Computed values

Formula  Space group  Functional  Second-order elastic constant C33 [GPa]  Second-order elastic constant C44 [GPa]  Polycrystalline Poisson's ratio ν (Hill average)  Polycrystalline longitudinal elastic wave velocity v_l [km/s]  Polycrystalline transverse sound velocity [km/s]  Debye temperature derived from elastic moduli [K]
NiPd2RuGe2  P-4m2  SOGGA  317.0  39.47  0.396  4.983  2.069  289.4